r²SCAN gives MgAg2Sb in I4/mmm, tetragonal a shortest Ag–Ag bond length of 2.99 Å and a Mg–Sb nearest-neighbor distance of 2.99 Å.
r²SCAN gives Co3Al in P4/mmm, tetragonal a Co–Al nearest-neighbor distance of 2.45 Å and a shortest Co–Co bond length of 2.45 Å.
r2SCAN+U+rVV10 gives Ag2Cu(SeO3)2 in C2/m, monoclinic a Se–O nearest-neighbor distance of 1.66 Å, a Cu–O nearest-neighbor distance of 1.94 Å and an Ag–O nearest-neighbor distance of 2.18 Å.
r²SCAN predicts that Rb4AuSb in C2/c has a shortest Au–Au bond length of 3.37 Å, a Rb–Au nearest-neighbor distance of 3.50 Å and a Rb–Sb nearest-neighbor distance of 3.69 Å.
r²SCAN predicts that Y6Mg23 in Fm-3m, cubic has a shortest Mg–Mg bond length of 2.90 Å and an Y–Mg nearest-neighbor distance of 3.42 Å.
r²SCAN gives CaPa(PO4)2 in P-1, triclinic a P–O nearest-neighbor distance of 1.53 Å, a Pa–O nearest-neighbor distance of 2.35 Å and a Ca–O nearest-neighbor distance of 2.42 Å.
r²SCAN gives Li3MnH7 in Cm a Mn–H nearest-neighbor distance of 1.56 Å and a Li–H nearest-neighbor distance of 1.82 Å.
r²SCAN predicts that Ir3InB2 in Pmma has an Ir–B nearest-neighbor distance of 2.11 Å and a shortest In–In bond length of 2.85 Å.
r²SCAN gives Ag2MgF4 in Cmmm, orthorhombic a Mg–F nearest-neighbor distance of 1.97 Å and an Ag–F nearest-neighbor distance of 2.47 Å.
r2SCAN+rVV10 gives Cd3PI2Cl in Pm, monoclinic a Cd–P nearest-neighbor distance of 2.46 Å, a Cd–Cl nearest-neighbor distance of 2.68 Å and a Cd–I nearest-neighbor distance of 2.80 Å.
r²SCAN predicts that HfRuPtAl in I-4m2 has a Hf–Pt nearest-neighbor distance of 2.74 Å, a Hf–Ru nearest-neighbor distance of 2.74 Å and a Ru–Al nearest-neighbor distance of 2.74 Å.
r²SCAN predicts that Zr2Ag2In in Cmmm has a shortest Ag–Ag bond length of 2.74 Å, an Ag–In nearest-neighbor distance of 2.86 Å and a shortest Zr–Zr bond length of 3.00 Å.
r2SCAN+rVV10 gives H10B2N2 in Pc, monoclinic a N–H nearest-neighbor distance of 1.02 Å and a H–B nearest-neighbor distance of 1.21 Å.
r²SCAN gives SrSiTeO6 in P-31c, trigonal a Si–O nearest-neighbor distance of 1.80 Å, a Te–O nearest-neighbor distance of 1.93 Å and a Sr–O nearest-neighbor distance of 2.53 Å.
r²SCAN gives BaRhPdIn2 in P4/nmm, tetragonal a Rh–In nearest-neighbor distance of 2.69 Å, a Pd–In nearest-neighbor distance of 2.73 Å and a Ba–Pd nearest-neighbor distance of 3.47 Å.
r²SCAN gives CaYCuS3 in Cmcm, orthorhombic a Cu–S nearest-neighbor distance of 2.31 Å, an Y–S nearest-neighbor distance of 2.72 Å and a Ca–S nearest-neighbor distance of 2.86 Å.